Calculated properties

* Na2PtSe2 (Cmc21), interstitial H: r2SCAN with HSE06 band edges trap level Et − Ev (+/-) 0.89 eV, trap depth Ec − Et (+/-) 0.94 eV
* lithium samarium antimonide (Li3SmSb2) (P-3m1, No. 164), Li self-interstitial: r2SCAN with HSE06 band edges (remark: 4f levels left out) trap level Et − Ev (+/0) 0.07 eV, trap depth Ec − Et (+/0) 0.00 eV
* SnS2 (R-3m), Sm on Sn's site, site 6c at 0 0 0.44: r2SCAN+rVV10 with HSE06 band edges (remark: further charges may be stable; 4f levels left out) trap level Et − Ev (0/-) 0.69 eV, trap depth Ec − Et (0/-) 1.58 eV
* H3LiO5S (Pna21, No. 33), O self-interstitial: r2SCAN with HSE06 band edges trap level Et − Ev (2+/+) 0.26 eV, trap depth Ec − Et (2+/+) 7.43 eV, trap level Et − Ev (+/0) 1.95 eV, trap depth Ec − Et (+/0) 5.74 eV, trap level Et − Ev (0/-) 2.19 eV, trap depth Ec − Et (0/-) 5.50 eV
* rhombohedral barium bismuth oxide, F atom occupying an O lattice site: HSE (remark: further charges may be stable) trap level Et − Ev (+/-) 0.64 eV, trap depth Ec − Et (+/-) 0.12 eV
* 4H-carborundum (P63mc, No. 186), C self-interstitial: HSE trap level Et − Ev (2+/+) 1.00 eV, trap depth Ec − Et (2+/+) 2.14 eV, trap level Et − Ev (+/0) 1.53 eV, trap depth Ec − Et (+/0) 1.61 eV, trap level Et − Ev (0/-) 2.57 eV, trap depth Ec − Et (0/-) 0.57 eV
* Hf2N2O (P1, No. 1), N self-interstitial: r2SCAN with HSE06 band edges (remark: further charges may be stable) trap level Et − Ev (3+/+) 1.05 eV, trap depth Ec − Et (3+/+) 2.12 eV, trap level Et − Ev (+/0) 1.53 eV, trap depth Ec − Et (+/0) 1.64 eV, trap level Et − Ev (0/-) 1.55 eV, trap depth Ec − Et (0/-) 1.62 eV
* GaVO4 (gallium orthovanadate) (Cmcm, No. 63), Si atom occupying a vanadium lattice site: HSE trap level Et − Ev (+/0) 0.83 eV, trap depth Ec − Et (+/0) 3.93 eV, trap level Et − Ev (0/-) 1.29 eV, trap depth Ec − Et (0/-) 3.48 eV